Computed values

According to r2SCAN+rVV10, an oxygen vacancy close to the Si(001)–SiO2 interface in structural model 3 (0.9 Å into the Si from interface 1, total charge 0, reaction: Si-Si + H2 → Si-H + H-Si) (remark: one path at one site in one model; not checked against measurements) has a forward barrier of 1.48 eV, a reverse barrier of 2.01 eV and a reaction energy (final less initial state) of -0.53 eV.

At the DFT-r2SCAN level, a dangling bond of Si3≡Si• type near the Si(001)/HfO2 interface (0.6 Å into the Si from interface 1, the upper (001) face of Si against HfO2, total charge -1, reaction: Si-H + H in a bond of the channel → bare Si + H2) (remark: one path at one site in one model; the same calculation in HSE06 missed its lab check) shows a forward barrier of 0.79 eV.

According to DFT-HSE06, a Ge dangling bond backed by two Si and one Ge near the interface of SiO2 on relaxed Si0.25Ge0.75(001) (0.9 Å into the Si0.25Ge0.75 from interface 1, total charge -1, reaction: Ge-H + H in a bond of the channel → bare Ge + H2) (remark: one path at one site in one model; the bonds that change differ from those named; this method missed its lab check) has a forward barrier of 0.45 eV, a reverse barrier of 0.86 eV and a reaction energy (final less initial state) of -0.41 eV.

At the DFT-r2SCAN level, a Ga dangling bond with two As and one O back-bond near the Al2O3/Ga-terminated GaAs(001) interface (0.8 Å into the GaAs from interface 1, the upper cation-terminated (001) face of GaAs against Al2O3, total charge 0, reaction: among the atoms of Ga-H + H′2, a step that breaks Al-H and H-H and forms Ga-H and H-H) (remark: one path at one site in one model; a more direct path may be much lower; the start was held apart, and is no minimum; a doubtful saddle; no saddle lies above both ends; not checked against measurements) shows a forward barrier of 0.00 eV.